DFT results

We ran PBEsol on fluorite-type silicon dioxide (space group Fm-3m, #225) and found that its total energy with respect to the P41212 structure is 1121 meV/atom.